Computed values

## monolayer TiOBr2 (NbOI2 type), in a form with the cell's two metals shifted opposite ways, on the polar form's lattice
LDA results
remark: not checked against measurements
energy relative to the polar phase: 4.68 meV per 8-atom cell

## sheet of NbOI2-type NbOFCl, F side up and Cl side down, nonpolar reference, at the polar phase's lattice
LDA results
remark: not checked against measurements; it has no polar well
energy relative to the polar phase: -0.01 meV per 8-atom cell

## 2D TaOBrI of NbOI2 type with alternating Br–I bridge order and metal pairing across Br, in a form with the metals paired across the other halogen, from a polar start, on its own relaxed lattice
r²SCAN results
remark: not checked against measurements; it has no polar well
energy relative to the polar phase: 20.92 meV per 8-atom cell

## monolayer NbOCl2 (NbOI2 type), at +4% strain along the halogen-bridged axis with the other axis held, in a form with no polar shift, on the polar form's lattice
PBEsol results
remark: not checked against measurements
energy relative to the polar phase: 29.46 meV per 8-atom cell